With B3PW91, we obtain for SnAg$_{2}$SSe$_{2}$ (No. 36) ([010]–[100] shear strain: +1.12%) a computed energy gap of 1.2 eV.
Calculations on HgLi$_{2}$GeS$_{2}$Se$_{2}$ (No. 42) ((001)-plane biaxial strain: +1%) with DFT-HSE06 yield an a-axis length of 8.034 Å, a cell parameter along the b axis of 8.205 Å, a lattice parameter c of 11.21 Å, a crystallographic density D$_{x}$ of 4.575 g/cm3, a mean nearest-neighbour distance of 2.363 Å and a shortest S nearest-neighbour distance of 2.232 Å.
With PET-MAD-S 1.6 (machine-learned potential), we obtain for Au2ZnSnS4 (I-42m, No. 121) (remark: without LO-TO splitting) a maximum zone-center phonon frequency (no LO-TO splitting) of 309 1/cm.
With r2SCAN+rVV10, we obtain for MnGeO$_{2}$ (No. 36) a computed minimum vertical band gap of 1.693 eV.
Calculations on C$_{4}$H$_{10}$Se (No. 4) (under 3 GPa) with optB88-vdW yield a computed minimum vertical band gap of 3.300 eV.
With DFT (LDA), we obtain for Hg$_{5}$PbS$_{6}$ (No. 156) (remark: doubtful: it includes the strain energy of another functional's geometry) an E$_{f}$ of -0.3 eV atom⁻¹.
Calculations on Mn$_{2}$CuSe$_{4}$ (No. 227) (↑↑↓↓) with OFR2 yield a highest spin moment of any atom of 3.066 Bohr magnetons and an energy difference ΔE with respect to the FM-initialised solution of 3.964 meV per Mn atom.
Calculations on Cu2Ge2PBi3 (C2) (on the lattice of Cu2Sn2PBi3) with DFT-HSE06 yield a computed energy gap of 0.0 eV.
Calculations on Ga$_{3}$AlPBi$_{3}$ (No. 25) with rSCAN yield a density of electronic states g(E) within roughly 0.2 eV on either side of the Fermi level of 0.038 states/eV per atom.
Calculations on Ni4SnSi3 (Cmm2) (on the lattice of Ni4GeSi3) with DFT-HSE06 yield a density of electronic states g(E) within roughly 0.2 eV on either side of the Fermi level of 0.218 states/eV per atom.
Calculations on Cu$_{3}$Co$_{4}$Fe (No. 47) ((100)-plane biaxial strain: +1%) with DFT-PBEsol yield an a-axis length of 3.448 Å, a cell parameter along the b axis of 3.613 Å, a lattice parameter c of 7.015 Å, a crystallographic density D$_{x}$ of 9.163 g/cm3, a mean nearest-neighbour distance of 2.456 Å and a shortest Fe nearest-neighbour distance of 2.465 Å.
With DFT (LDA), we obtain for NiCoTi$_{2}$Si$_{2}$ (No. 160) a density of electronic states g(E) within roughly 0.2 eV on either side of the Fermi level of 0.693 states/eV per atom.
With AM05, we obtain for SnLa$_{3}$N$_{2}$ (No. 139) (under 2 GPa) a volume of 24 Å3/atom.
Calculations on LaCd$_{5}$Sr$_{4}$ (No. 123) with MACE-MPA-0 (machine-learned potential) yield an elastic tensor component C$_{44}$ of 21.95 GPa, a polycrystalline Poisson's ratio ν (Hill average) of 0.239, a longitudinal wave velocity of the polycrystalline aggregate of 3.091 km s⁻¹, a polycrystalline shear wave velocity of 1.810 km s⁻¹ and a Debye characteristic temperature from elastic data of 186.1 K.
Calculations on Mo15Sn2Se19 (R-3c) (-3% biaxial strain in the (0001) plane) with GFN1-xTB (tight binding) yield a volume of 22 Å3/atom.
With DFT-PBEsol, we obtain for Pb3ZrHf2O9 (Cm) (on the lattice of Pb3ZrTi2O9) an orientationally averaged effective hole mass (harmonic average) of 0.488 m_0.
With r2SCAN+D3(BJ), we obtain for C$_{2}$CuN$_{2}$Se$_{2}$ (No. 12) (under 2 GPa) a volume of 16 Å3/atom.
Calculations on Bi$_{2}$VZr$_{3}$Ta$_{3}$ (No. 189) with r2SCAN+SOC yield a volume of 21 Å3/atom.
With rev-vdW-DF2, we obtain for Pt$_{3}$TiS$_{3}$Te$_{4}$Se (No. 8) ((100)-plane biaxial strain: +2.4%) a volume of 23 Å3/atom.
Calculations on Ni$_{4}$FeCo$_{3}$ (No. 8) with EAM (force field) yield a shear modulus (VRH average) of 68.93 GPa, a polycrystalline Young's modulus (Hill) of 182.4 GPa, a polycrystalline Poisson's ratio ν (Hill average) of 0.323, a longitudinal wave velocity of the polycrystalline aggregate of 5.480 km s⁻¹, a polycrystalline shear wave velocity of 2.803 km s⁻¹ and a Debye characteristic temperature from elastic data of 419.6 K.
Calculations on CO$_{2}$ (No. 60) with DFT-r2SCAN (remark: doubtful) yield an orientationally averaged effective hole mass (harmonic average) of 3.703 m_0.
With MS0, we obtain for RhScH$_{6}$ (No. 166) a computed minimum vertical band gap of 1.219 eV.
With rVV10, we obtain for C$_{18}$H$_{10}$Br$_{2}$N$_{2}$O$_{4}$ (No. 14) a first-shell ⟨d⟩ at the Br site of 1.906 Å.
Calculations on WLi$_{2}$NaO$_{4}$ (No. 121) with PET-OMat-S (machine-learned potential) yield a lowest optical phonon frequency at Γ (imaginary shown as negative) of 174.3 1/cm.
With DFT-HSE06, we obtain for ZrZnF$_{6}$ (No. 148) a computed minimum vertical band gap of 8.795 eV.
With TASK, we obtain for lithium niobite (NbLiO$_{2}$) (-1.2% axial strain in the [11-20] direction) a conduction-band effective mass of 1.33 m_0.
With PET-MAD-S 1.6+D3(BJ) (machine-learned potential), we obtain for PS$_{3}$F (No. 7) a shear modulus (VRH average) of 3.40 GPa, a polycrystalline Young's modulus (Hill) of 9.21 GPa and a polycrystalline Poisson's ratio ν (Hill average) of 0.355.
Calculations on Al$_{4}$Ga$_{2}$P$_{3}$Sb$_{3}$ (No. 115) with HSE12s yield a computed minimum vertical band gap of 1.092 eV and an orientationally averaged effective hole mass (harmonic average) of 0.222 m_0.
Calculations on AgCo (No. 166) with DFT-PBEsol yield a volume of 14 Å3/atom.
With r2SCAN+SOC, we obtain for IrCaO$_{3}$ (No. 182) (under 2 GPa) a density of electronic states g(E) within roughly 0.2 eV on either side of the Fermi level of 0.344 states/eV per atom.
Calculations on Ti$_{5}$Ge$_{3}$Se (No. 193) with DFT-PBEsol yield a volume of 16 Å3/atom.
Calculations on RuScCs$_{2}$O$_{6}$ (No. 225) with MS0 yield a volume of 14 Å3/atom.